With r2SCAN+rVV10, we obtain for cubic Sr4Bi3 (space group I-43d) a bulk modulus of 33 GPa.
With DFT (r2SCAN), we obtain for rhombohedral Sn4Sb (space group R-3m) a bulk modulus of 50 GPa.
Calculations on trigonal Mg2InSbTe2 (space group P3m1) with r2SCAN+rVV10 yield a bulk modulus of 41 GPa.
With DFT (LDA), we obtain for monoclinic NbMo4N3 (space group C2/m) a bulk modulus of 327 GPa.
With DFT (r2SCAN), we obtain for tetragonal La3Be2P4N11 (space group P4bm) a bulk modulus of 135 GPa.
With DFT (r2SCAN), we obtain for tetragonal LiFe3AlSi3N8 (space group P-4) a bulk modulus of 183 GPa.
With DFT (r2SCAN), we obtain for Ir6Sn5Bi (space group P-62m) a bulk modulus of 168 GPa.
Calculations on Sc3Te2Se (space group I4/mmm) with r2SCAN+rVV10 yield a bulk modulus of 70 GPa.